According to r²SCANh, Cu11MnSiO4(PO4)3 in P1 has a cell volume per atom of 11.5 A^3/atom. According to r2SCAN meta-GGA, CuTa3S6 in P6322 has a cell volume per atom of 17.8 A^3/atom. According to r²SCAN+rVV10, Cs2Hf2Te5 in C2/m has a cell volume per atom of 37.2 A^3/atom. At the r2SCAN meta-GGA level, TaW5TcO21 in P1 shows a cell volume per atom of 14.1 A^3/atom. According to r2SCAN meta-GGA, TlBa2TaNb2O10 in Cmcm has a cell volume per atom of 15.4 A^3/atom. According to r²SCAN+rVV10, Hf4Nb8InSi12Sb8Te4 in Cmmm has a cell volume per atom of 20.0 A^3/atom. At the GGA-PBEsol level, Cu2WMoO8 in P-1 shows a cell volume per atom of 11.1 A^3/atom. At the r2SCAN meta-GGA level, Co16Al15B in Fm-3m shows a cell volume per atom of 11.1 A^3/atom.